compound, space group, system, theory, remark, highest Γ-point phonon frequency [cm⁻¹]
CuIn2AsSe2, "I-4m2, No. 119", biaxially strained by -1.5% in the (001) plane, r2SCAN, without LO-TO splitting, 227